DFT results

With r2SCAN+rVV10, we obtain for C8H18N2NiO6 (P21) a number of electrons in occupied 2p states per C atom of 2.6, a carbon 2p band centre (filled states only, valence band top at zero) of -5.70 eV, a number of electrons in occupied 2p states per O atom of 4.8 and an oxygen 2p band centre (filled states only, valence band top at zero) of -4.35 eV. Calculations on Sc2InP (R-3m) with DFT-r2SCAN yield a ρλ product along the least favorable axis of 22.9 ×10⁻¹⁶ Ω m². Calculations on TlHgV2Br8 (P1) with r2SCAN+U+rVV10 yield an electron m* at 16° relative to [01−1] of 1.0 m_e, an electron m* at 11° relative to [1−1−1] of 3.8 m_e and an effective mass m_n* for electrons 8° away from the a axis of 7.5 m_e. Calculations on Mg5HfIr6 (Cmmm) with DFT-r2SCAN yield an avg. Bader charge (Mg) of 1.62 e, an avg. Bader charge (Hf) of 1.80 e and an avg. Bader charge (Ir) of -1.65 e. With DFT-r2SCAN, we obtain for FeNi2Al4 (R-3m) a d ln μ/d ln V of the magnetic moment μ of 2.32 and a bulk modulus B of 137 GPa. Calculations on V2WPt5 (Pbam) with DFT-r2SCAN yield a net magnetization of 0.00 μ_B/atom. With DFT-r2SCAN, we obtain for LaCo3SiB (P6/mmm) an avg. Bader charge (La) of 1.36 e, an avg. Bader charge (Co) of -0.28 e, an avg. Bader charge (Si) of -0.03 e and an avg. Bader charge (B) of -0.48 e. Calculations on GdIrH6 (R-3m) with DFT-r2SCAN yield a m_e* of 7.90 m_e. Calculations on ScHfRh (P4/nmm) with DFT-r2SCAN yield an average Bader volume per Sc atom of 14.1 Å^3, an average Bader volume per Hf atom of 16.5 Å^3 and an average Bader volume per Rh atom of 25.0 Å^3. Calculations on Sc6Co2Ir (Immm) with DFT-r2SCAN yield a highest spin moment in any atom-centred sphere of 0.76 μB. Calculations on La2Pd3GaAl4 (P-4m2) with DFT-r2SCAN yield a shear modulus μ of 24.7 GPa, a Young's modulus of 68.4 GPa, a Poisson's ratio (μ) of 0.38, a mass density of 6.46 g/cm^3, a bulk modulus B of 98.5 GPa and a universal anisotropic index of 0.77. With DFT-r2SCAN, we obtain for Mg3Ru (Pmmn) an avg. Bader charge (Mg) of 1.45 e and an avg. Bader charge (Ru) of -4.36 e. Calculations on KTlHgSe2 (Pccm) with r2SCAN+rVV10 shifted to the HSE06 gap yield a refractive index for 589 nm light polarised parallel to the a-axis of 2.32, a n_b(589 nm) of 2.32 and a n (E ∥ c, λ = 589 nm) of 2.21. Calculations on CH8CuN2O5P2 (C2/c) with r2SCAN+rVV10 yield an elastic modulus c46 of 2.6 GPa. With DFT-r2SCAN, we obtain for Y3RuPd2 (P4/mmm) a shear modulus μ of 40.5 GPa, a Young's modulus of 107 GPa, a Poisson's ratio (μ) of 0.33, a mass density of 7.75 g/cm^3, a bulk modulus B of 102 GPa and a universal anisotropic index of 0.26. With DFT-r2SCAN, we obtain for LaTcSiN (P4/nmm) a lightness (L*) of 70, a redness (a*) of 2, a CIE 1976 b* coordinate of -4 and a CIELAB chroma C* of 4.